DFT-PBEsol predicts that a neutral Sr vacancy in BaSr2Hf3O9 (P4/mmm) (30-atom cell) (remark: doubtful: the moment doesn't fit the electron count, so bands are partly filled on this k-mesh) has a net magnetic moment of the simulation cell (spin only) of 1.105 μB and a largest atomic spin magnetic moment of 0.083 μB.

DFT-r2SCAN predicts that a neutral oxygen-site vacancy (next to 1 Mo) in tetragonal ordered W0.5Mo0.5O3 (P4mm) (supercell size: 32 atoms) (remark: doubtful) has a net magnetic moment of the simulation cell (spin only) of 0.443 μB and a largest atomic spin magnetic moment of 0.182 μB.

PBE0 gives a neutral As vacancy (site 2 of 2) in Al5P3As2 (Cm) (30-atom cell) (remark: doubtful) a net magnetic moment of the simulation cell (spin only) of 1 μB.

optB88-vdW gives phosphorus substituting for sulfur (site 2 of 2) in 4H-SnS2 (P63mc) (1/16 substitution) (remark: doubtful) a net magnetic moment of the simulation cell (spin only) of 0.189 μB and a largest atomic spin magnetic moment of 0.082 μB.

DFT-PBE gives mercury substituting for gallium in a sheet of ordered In0.5Ga0.5Te (1/9 substitution) (remark: doubtful: a missing or small moment may come from starting with too little spin, or none) a net magnetic moment of the simulation cell (spin only) of 0.000 μB and a largest atomic spin magnetic moment of 0.000 μB.

DFT-r2SCAN gives a neutral aluminum-site vacancy in rhombohedral MgInAlO4 (R3m) (supercell size: 28 atoms) a net magnetic moment of the simulation cell (spin only) of 3 μB and a largest atomic spin magnetic moment of 0.658 μB.

DFT-r2SCAN predicts that C substituting for N (site 1 of 2) in β-Si3N4 (P63/m) (3.12% C) has a net magnetic moment of the simulation cell (spin only) of 1 μB and a largest atomic spin magnetic moment of 0.388 μB.

DFT-PBE predicts that In substituting for Si in HfSiN2O (P21) (1 in 6) (remark: doubtful: the moment doesn't fit the electron count, so bands are partly filled on this k-mesh) has a net magnetic moment of the simulation cell (spin only) of 0.817 μB and a largest atomic spin magnetic moment of 0.114 μB.

DFT-PBEsol predicts that Ga substituting for Cd (site 2 of 3) in MgCd3Te4 (R3m) (1 in 12) (remark: doubtful) has a net magnetic moment of the simulation cell (spin only) of 0.258 μB and a largest atomic spin magnetic moment of 0.052 μB.

WC gives phosphorus substituting for selenium (site 1 of 2) in tetragonal KNaLi2Se2 (P4mm) (doped with 25% phosphorus and biaxially strained by +1% in the (001) plane) a net magnetic moment of the simulation cell (spin only) of 1 μB and a largest atomic spin magnetic moment of 0.512 μB.

DFT-PBE predicts that a neutral selenium-site vacancy (site 1 of 3) in a sheet of ordered Sb2S0.5Se2.5 (supercell size: 20 atoms) (remark: doubtful) has a net magnetic moment of the simulation cell (spin only) of 0.181 μB and a largest atomic spin magnetic moment of 0.055 μB.

DFT-PBE predicts that a neutral Si vacancy in α-cristobalite SiO2 (P41212) (24-atom cell) has a net magnetic moment of the simulation cell (spin only) of 3.999 μB and a largest atomic spin magnetic moment of 0.762 μB.

DFT (LDA) gives arsenic substituting for selenium (next to 3 Bi) in triclinic MnBi2Se2Te2 (P1) (1/8 substitution) (remark: doubtful: the moment doesn't fit the electron count, so bands are partly filled on this k-mesh) a net magnetic moment of the simulation cell (spin only) of 0.632 μB and a largest atomic spin magnetic moment of 4.479 μB.

DFT-PBEsol predicts that bismuth substituting for tellurium (site 2 of 2) in monoclinic ordered MgS0.75Te0.25 (Pm) (1/4 substitution) (remark: doubtful) has a net magnetic moment of the simulation cell (spin only) of 0.333 μB and a largest atomic spin magnetic moment of 0.078 μB.

vdW-DF-cx gives indium substituting for lead in rhombohedral La2PbSnO6 (R-3) (1/4 substitution) a net magnetic moment of the simulation cell (spin only) of 1 μB and a largest atomic spin magnetic moment of 0.356 μB.

DFT-PBE gives a neutral aluminum-site vacancy in rhombohedral AlInO3 (R3c) (supercell size: 40 atoms) a net magnetic moment of the simulation cell (spin only) of 3 μB and a largest atomic spin magnetic moment of 0.315 μB.

PBE+D3 predicts that copper substituting for magnesium in orthorhombic MgSO4 (Cmcm) (with 25% copper) has a net magnetic moment of the simulation cell (spin only) of 1 μB and a largest atomic spin magnetic moment of 0.795 μB.

PBEsol+D3 predicts that a neutral Bi vacancy (site 2 of 3) in alpha-Bi2SeO5 (Aem2) (32-atom cell) has a net magnetic moment of the simulation cell (spin only) of 1 μB and a largest atomic spin magnetic moment of 0.606 μB.

PBE+D3 gives a neutral silicon-site vacancy in Zn2SiO4 phase II (supercell size: 28 atoms) a net magnetic moment of the simulation cell (spin only) of 4 μB and a largest atomic spin magnetic moment of 0.863 μB.

DFT-r2SCAN gives hafnium substituting for gallium in cubic ordered In0.75Ga0.25Sb (P-43m) (1/4 substitution) (remark: doubtful) a net magnetic moment of the simulation cell (spin only) of 0.926 μB.

r2SCAN+D3(BJ) predicts that selenium substituting for iodine in paraelectric SbSI (1/8 substitution) has a net magnetic moment of the simulation cell (spin only) of 0.999 μB and a largest atomic spin magnetic moment of 0.397 μB.

DFT-PBEsol predicts that fluorine substituting for oxygen (next to 2 Al) in tetragonal Pb2AlNbO6 (P4/mmm) (with 16.7% fluorine) (remark: doubtful) has a net magnetic moment of the simulation cell (spin only) of 0.031 μB and a largest atomic spin magnetic moment of 0.020 μB.

DFT-PBEsol gives O substituting for F in rhombohedral FeF3 (R-3c) (1 in 24) (remark: not the ground state; doubtful: the moment doesn't fit the electron count, so bands are partly filled on this k-mesh) a net magnetic moment of the simulation cell (spin only) of 32.89 μB and a largest atomic spin magnetic moment of 4.176 μB.

DFT-PBE predicts that a neutral copper-on-tantalum antisite in sulvanite-type Cu3TaSe4 (supercell size: 32 atoms) has a net magnetic moment of the simulation cell (spin only) of 2 μB and a largest atomic spin magnetic moment of 0.233 μB.

PBE+D3 gives a neutral Li-on-Al antisite in Li3GaAl2O6 (C2/m) (36-atom cell) a net magnetic moment of the simulation cell (spin only) of 2 μB and a largest atomic spin magnetic moment of 0.254 μB.

PW91 gives a neutral F interstitial in MgO (Fm-3m) (54-atom cell) a net magnetic moment of the simulation cell (spin only) of 1 μB and a largest atomic spin magnetic moment of 0.560 μB.

r2SCAN+rVV10 gives a neutral sulfur-site vacancy (next to 3 Al and 1 Cd) in rhombohedral Cd2Al3CrS8 (R-3m) (supercell size: 28 atoms) a net magnetic moment of the simulation cell (spin only) of 6 μB and a largest atomic spin magnetic moment of 2.785 μB.

DFT (LDA) predicts that a neutral Ga vacancy in In3GaP4 (R3m) (32-atom cell) (remark: doubtful) has a net magnetic moment of the simulation cell (spin only) of 0.239 μB and a largest atomic spin magnetic moment of 0.020 μB.

DFT-r2SCAN predicts that triclinic Y2TaNbO7N (P1) (pair in the far arrangement) has a net magnetic moment of the simulation cell (spin only) of 2 μB and a largest atomic spin magnetic moment of 0.583 μB.

DFT (LDA) gives arsenic substituting for selenium in tetragonal SnSe2 (I-42d) (1/20 substitution) a net magnetic moment of the simulation cell (spin only) of 1 μB and a largest atomic spin magnetic moment of 0.323 μB.

DFT-PBE gives a neutral arsenic self-interstitial in cubic ordered AlAs0.25P0.75 (P-43m) (supercell size: 32 atoms) (remark: doubtful) a net magnetic moment of the simulation cell (spin only) of 0.914 μB.

DFT-PBEsol gives a neutral I vacancy in CsCl-type TlI (Pm-3m) (32-atom cell) (remark: doubtful) a net magnetic moment of the simulation cell (spin only) of 0.263 μB and a largest atomic spin magnetic moment of 0.005 μB.